Computed values

According to HSE06 with r2SCAN's spin-orbit shift, monolayer MoTeSe stacked on monolayer MoS2 has a calculated bandgap of the bottom layer of 2.07 eV and a calculated bandgap of the top layer of 1.59 eV.
At the HSE06 with r2SCAN's spin-orbit shift level, WTeSe on SnSe shows a calculated bandgap of the bottom layer of 1.51 eV and a calculated bandgap of the top layer of 1.49 eV.
At the HSE06 with r2SCAN's spin-orbit shift level, monolayer WSi2N4 stacked on monolayer WTe2 shows a calculated bandgap of the bottom layer of 1.14 eV and a calculated bandgap of the top layer of 2.73 eV.
At the HSE06 with r2SCAN's spin-orbit shift level, monolayer MoSeTe stacked on monolayer ZrS2 (remark: unreliable, as it has next to no gap) shows a calculated bandgap of the bottom layer of 1.98 eV and a calculated bandgap of the top layer of 1.59 eV.